DFT results

formula & case & functional & remark & result \\
\hline
freestanding (101)-oriented Hf₀.₅Zr₀.₅O₂ thin film 6 cation layers thick, cut from the ferroelectric orthorhombic Pca2_1 phase & polar axis c, Hf and Zr in alternate planes, 1×2 cell, with 1 × (O²⁻ added on the positive face and O²⁻ taken off on the negative face) per 74 Å² cell & LDA on r2SCAN+rVV10 geometries & not checked against measurements; the bare film is only metastable & total-energy difference from the pristine slab per charge pair introduced at the surfaces (negative = stabilizing) -1.625 eV \\
freestanding (001)-oriented HfO₂ thin film 6 cation layers thick, cut from the ferroelectric orthorhombic Pca2_1 phase & polar axis c, with 1 × (O replaced by 2 F) on each face per 26 Å² cell, faces named by its polarization as cut & PBEsol on r2SCAN+rVV10 geometries & not checked against measurements; the film left that phase as it relaxed, and what it became depends on the search; rough, as the bare film leaves this phase & ΔE per O → 2 F exchange vs. the bare slab (HF in, H₂O out, negative if favorable) -2.625 eV \\